Calculated properties

[r2SCAN ΔSCF on r2SCAN+rVV10 geometries] Mo(110)-(2×1) with 0.5 ML of O in threefold hollow sites, C atom (in CH3; bonded to 3 H, and to 2 Mo of the surface) of reacted InMe3 (split into CH3In (on Mo) and 2 × CH3 (on Mo)), θ = 0.89 nm⁻² (remark: not checked against measurements; other products may be lower): shift in carbon 1s binding energy from that of carbon bonded to 3 H and In in trimethylindium vapour, on adding the work function of the surface without the adsorbate = -0.80 eV, initial-state part of the C 1s shift (relative to C bonded to 3 H and In in gaseous InMe3, after adding the adsorbate-free surface's work function) = 1.75 eV, final-state (screening) part of the C 1s shift (relative to C bonded to 3 H and In in gaseous InMe3, after adding the adsorbate-free surface's work function) = -2.55 eV
[HSE06 ΔSCF on r2SCAN+rVV10 geometries] hydroxylated α-cristobalite SiO2(101) (single silanols, 4.9 OH/nm²), C atom (bonded to 3 H and C; one of 8 alike) of intact adsorbed Hf(OiPr)4, θ = 0.61 nm⁻² (remark: not checked against measurements; at best metastable, as a reacted form is lower): core-level C 1s binding-energy shift (relative to C bonded to 3 H and C in gaseous Hf(OiPr)4) = -0.21 eV
[PBEsol ΔSCF on r2SCAN+rVV10 geometries] β-Si3N4(0001) surface with 6.0 NH2 and 6.0 NH groups per nm², C atom (bonded to 3 H and Al; one of 2 alike) of intact adsorbed AlHMe2, θ = 0.67 nm⁻² (remark: not checked against measurements): core-level C 1s binding-energy shift (relative to C bonded to 3 H and Al in gaseous AlHMe2) = -2.52 eV
[HSE06 ΔSCF on r2SCAN+rVV10 geometries] bare amorphous InGaZnO4, C atom (bonded to O and 2 C, and to O of the surface) of intact adsorbed hexafluoroacetylacetone (enol), coverage 0.86 per nm² (remark: not checked against measurements; one small patch, and a learned potential made the glass; at best metastable, as a reacted form is lower; a bond of the surface opens): C 1s core-level shift vs. gas-phase hexafluoroacetylacetone (reference C bonded to O and 2 C, 1.31, 1.36 and 1.52 Å from its non-H neighbours) = 0.36 eV
[r2SCAN ΔSCF on r2SCAN+rVV10 geometries] bare Co(0001) slab, C atom (in C3H7ClSi; bonded to 2 H, C and Si) of reacted Si(nPr)Cl3 (split into C3H7ClSi (on Co) and 2 × Cl (on Co)), θ = 1.19 nm⁻² (remark: not checked against measurements; other products may be lower): core-level C 1s binding-energy shift (relative to C bonded to 2 H, C and Si in gaseous Si(nPr)Cl3, after adding the adsorbate-free surface's work function) = -1.73 eV, initial-state part of the C 1s shift (relative to C bonded to 2 H, C and Si in gaseous Si(nPr)Cl3, after adding the adsorbate-free surface's work function) = 0.29 eV, final-state (screening) part of the C 1s shift (relative to C bonded to 2 H, C and Si in gaseous Si(nPr)Cl3, after adding the adsorbate-free surface's work function) = -2.02 eV
[r2SCAN ΔSCF on r2SCAN+rVV10 geometries] Ir(111), with a quarter layer of O in fcc hollows (2×2), C atom (bonded to H, 2 C and Co; one of 5 alike) of intact adsorbed CoCp(CO)2, coverage 0.98 per nm² (remark: not checked against measurements; partly dissociated, with a bond stretched by over 18%; at best metastable, as a reacted form is lower; a bond of the surface opens): core-level C 1s binding-energy shift (relative to C bonded to H, 2 C and Co in gaseous CoCp(CO)2, after adding the adsorbate-free surface's work function) = -1.32 eV, initial-state part of the C 1s shift (relative to C bonded to H, 2 C and Co in gaseous CoCp(CO)2, after adding the adsorbate-free surface's work function) = 1.02 eV, final-state (screening) part of the C 1s shift (relative to C bonded to H, 2 C and Co in gaseous CoCp(CO)2, after adding the adsorbate-free surface's work function) = -2.34 eV
[r2SCAN ΔSCF on r2SCAN+rVV10 geometries] clean TiN(100) surface, C atom (bonded to 2 H, O and C) of intact adsorbed EtOH, θ = 0.86 nm⁻² (remark: not checked against measurements; the hole is probably overscreened in this small cell): core-level C 1s binding-energy shift (relative to C bonded to 2 H, O and C in gaseous EtOH, after adding the adsorbate-free surface's work function) = -1.67 eV, final-state (screening) part of the C 1s shift (relative to C bonded to 2 H, O and C in gaseous EtOH, after adding the adsorbate-free surface's work function) = -2.30 eV
[HSE06 ΔSCF on r2SCAN+rVV10 geometries] amorphous HfO2 bearing 6.7 OH groups per square nanometer, C atom (bonded to 2 O and C) of intact adsorbed EtCOOH, θ = 0.84 nm⁻² (remark: not checked against measurements; one small patch, and a learned potential made the glass; less sure, as electrons probably drifted into a level that the hole pulls down): core-level C 1s binding-energy shift (relative to C bonded to 2 O and C in gaseous EtCOOH) = -1.00 eV
[r2SCAN ΔSCF on r2SCAN+rVV10 geometries] bare Ru(0001) slab, C atom (bonded to H, 2 C and Ru, and to Ru of the surface; one of 2 alike) of intact adsorbed RuCp2, θ = 0.99 nm⁻² (remark: not checked against measurements; partly dissociated, with a bond stretched by over 18%; at best metastable, as a reacted form is lower): C 1s core-electron binding energy shift (ΔCEBE) from C attached to H, 2 C and Ru in an isolated RuCp2 molecule after adding the work function of the surface without adsorbate = -0.49 eV, initial-state part of the C 1s shift (relative to C bonded to H, 2 C and Ru in gaseous RuCp2, after adding the adsorbate-free surface's work function) = 2.52 eV, final-state (screening) part of the C 1s shift (relative to C bonded to H, 2 C and Ru in gaseous RuCp2, after adding the adsorbate-free surface's work function) = -3.01 eV
[r2SCAN ΔSCF on r2SCAN+rVV10 geometries] amorphous Al2O3 with 7.2 F per nm², C atom (bonded to 3 H and In, and to Al of the surface) of intact adsorbed InMe3, coverage 0.90 per nm² (remark: not checked against measurements; one small patch, and a learned potential made the glass; the surface is metastable, as it has a lower form; at best metastable, as a reacted form is lower; a bond of the surface opens): C 1s core-level shift (CLS) referenced to C with 3 H and one In as bonded neighbors in the free TMIn molecule = 1.07 eV, initial-state part of the C 1s shift (relative to C bonded to 3 H and In in gaseous InMe3) = 1.62 eV, final-state (screening) part of the C 1s shift (relative to C bonded to 3 H and In in gaseous InMe3) = -0.55 eV
[RPBE ΔSCF on r2SCAN+rVV10 geometries] bare Rh(111) slab, C atom (bonded to F and 2 C, and to Rh of the surface; one of 2 alike) of intact adsorbed hexafluorobutadiene, θ = 1.01 nm⁻² (remark: not checked against measurements): core-level C 1s binding-energy shift (relative to C bonded to 2 C and F in gaseous C4F6, after adding the adsorbate-free surface's work function) = -3.55 eV
[PBEsol ΔSCF on r2SCAN+rVV10 geometries] clean CoSi2(111) with the surface stacking sequence Si/Co/Si, C atom (bonded to 3 H and N; one of 8 alike) of intact adsorbed Ti(NMe2)4, θ = 0.91 nm⁻² (remark: not checked against measurements): XPS chemical shift of C 1s relative to carbon bonded to 3 H and N in gaseous tetrakis(dimethylamido)titanium, corrected by adding the adsorbate-free substrate's work function = -0.17 eV
[RPBE ΔSCF on r2SCAN+rVV10 geometries] bare cubic TaN(100), distorted, C atom (in C4F6; bonded to F and 2 C; one of 2 alike) of reacted octafluorocyclobutane (split into C4F6 (on Ta) and 2 × F (on Ta)), coverage 0.65 per nm² (remark: not checked against measurements; the thin slab distorts; the surface is metastable, as it has a lower form; the slab is probably too thin, so it may be 0.4 eV off; other products may be lower): core-level C 1s binding-energy shift (relative to C bonded to 2 F and 2 C in gaseous C4F8, after adding the adsorbate-free surface's work function) = -5.91 eV
[HSE06 ΔSCF on r2SCAN+rVV10 geometries] clean β-Ga2O3(010) surface, C atom (in C5H7O2; bonded to 3 H and C; one of 2 alike) of reacted acetylacetone (enol) (split into C5H7O2 (on Ga) and H (on O)), θ = 0.73 nm⁻² (remark: not checked against measurements; the surface is metastable, as it has a lower form; other products may be lower): ΔBE(C 1s) vs. C bonded to 3 H and C in Hacac(g) (heavy neighbor at 1.50 Å) = 0.20 eV
[r2SCAN ΔSCF on r2SCAN+rVV10 geometries] bare C54-TiSi2(001), C atom (bonded to 2 C and O, and to Si of the surface) of intact adsorbed acetylacetone (enol), coverage 0.64 per nm² (remark: not checked against measurements; the thin slab distorts; the surface is metastable, as it has a lower form): core-level C 1s binding-energy shift (relative to C bonded to O and 2 C in gaseous Hacac, 1.31, 1.38 and 1.49 Å from its heavy neighbours, after adding the adsorbate-free surface's work function) = -3.00 eV, initial-state part of the C 1s shift (relative to C bonded to O and 2 C in gaseous Hacac, 1.31, 1.38 and 1.49 Å from its heavy neighbours, after adding the adsorbate-free surface's work function) = -0.41 eV, final-state (screening) part of the C 1s shift (relative to C bonded to O and 2 C in gaseous Hacac, 1.31, 1.38 and 1.49 Å from its heavy neighbours, after adding the adsorbate-free surface's work function) = -2.59 eV
[PBEsol ΔSCF on r2SCAN+rVV10 geometries] bare W(110) slab, C atom (in C8H13Pt; bonded to 3 H and Pt) of reacted Pt(MeCp)Me3 (split into C8H13Pt (on W) and CH3 (on W)), θ = 0.88 nm⁻² (remark: not checked against measurements; other products may be lower): C 1s XPS chemical shift vs. C bonded to 3 H and Pt in gas-phase (MeCp)PtMe3 (adsorbate-free surface work function added) = -1.05 eV